Simulation summary

the gas-phase dissociative electron attachment e⁻ + SiH2(SiMe3) → SiH2 + SiMe3⁻ was studied in PBE0-D3(BJ)//ωB97X-D3(BJ) (remark: not checked against measurements), where its thermodynamic threshold (T = 0 K) equals 2.00 eV. The reaction MoCl5 → MoCl4* + Cl* at a full inhibitor layer of aniline (bound by aniline → C6H6N* + ½ H2; 2.6 per nm²) on bare Mo(110) (1.54 nm² cell) was studied in rev-vdW-DF2//r2SCAN+rVV10 (remark: not checked against measurements; from a constrained structure, not a true saddle; the inhibitors move aside, over an unknown barrier; the top may be a constrained point on the way into the layer), where its E_TS − E(separated reactants) equals 0.28 eV. Within rev-vdW-DF2, CCHCHC(C)C adsorbed on the Ir(211) surface is found to have a net Bader charge of the adsorbate of -0.89 e, a work-function difference between the surface with and without the adsorbate, one adsorbate per 1.09 nm² of -0.51 eV and a highest harmonic wavenumber of the adsorbate of 3080 cm-1. The reaction [C2H2N3]* + Mo(CO)6 → [C2H2N3]Mo(CO)5* + CO at a full inhibitor layer of 1,2,4-triazole (bound by triazole + OH* → C2H2N3* + H2O; 2.7 per nm²) on amorphous Al2O3 with 7.2 OH per nm² (1.11 nm² cell, gas at 10 Pa) was studied in transition-state theory on HSE06-D3(BJ)//r2SCAN+rVV10 (remark: not checked against measurements; an unconfirmed saddle; one patch of a glass that a learned potential made; the slab has a lower form; with estimated vibrations), where its base-10 logarithm of the unimolecular rate constant from the adsorbed state in s⁻¹ at 250 °C equals -4.1. Within optB88-vdW//rev-vdW-DF2, *Al(CH3)2Cl2 + *TaCl4 → *Ta(CH3)Cl4 + *Al(CH3)Cl2 on Al-terminated Al3Ta(110) (remark: this method puts whole depositions too far uphill; the program warned about an electronic state) is found to have a ΔE_rxn (species adsorbed separately) of 0.48 eV. a single Ru adatom on Rh(111) under 1.5% of biaxial compression was studied in r2SCAN+rVV10 (remark: this method missed its lab check on metal adatoms; the slab's magnetism may be an artefact), where its adsorption energy relative to the free atom (negative = bound) equals -4.565 eV. EtOH adsorbed on bare α-quartz SiO2(0001), closed by siloxane bridges (coverage 0.70 per nm², intact) was studied in CCSD(T)-corrected RPA+rSE//r2SCAN+rVV10 (remark: not checked against measurements), where its E_ads (negative for stable adsorption) equals -0.25 eV. Within HSE06 on r2SCAN geometries, an extra Cu atom in amorphous sp²-bonded BN (Fermi level at mid-gap) (remark: not checked against measurements; the glass is a bond-switching model; the guest binds to a flaw of the glass in some cells) is found to have a most stable charge state of 1 e. an extra Rb atom in organosilicate glass (SiCOH) with two methyl groups to three Si (charge +1, mean over cells' lowest sites) was studied in r2SCAN (remark: this method missed its lab check; the glass is a bond-switching model), where its distance between Rb and the closest atom equals 2.85 Å. Within RPBE//rev-vdW-DF2, CH3N(CH3)CH2C(CH3)O adsorbed on the Ni(111) surface (remark: the same calculation in rev-vdW-DF2 missed its lab check) is found to have an adsorption energy (negative values indicate binding) of 0.38 eV and a formation energy relative to CH4(g), H2O(g), NH3(g) and H2(g) of 6.75 eV. Within r2SCAN+rVV10, wurtzite Al0.75Sc0.25N with 8.33% Ca and 8.33% Ti on the cation sublattice (zero external stress, random alloy modelled by one Al28Sc12Ti4Ca4N48 SQS) is found to have a mass density of 3.386 g/cm^3, an effective polar phonon frequency normal to the c axis of 584 cm-1 and an effective polar phonon frequency for E ∥ c of 468 cm-1. Within PBE0-D3(BJ)//ωB97X-D3(BJ), the reaction WF5(NH2)(g) + e⁻ → WF4(NH2)⁺(g) + F(g) + 2e⁻ (remark: not checked against measurements) is found to have a thermodynamic threshold (T = 0 K) of 12.75 eV.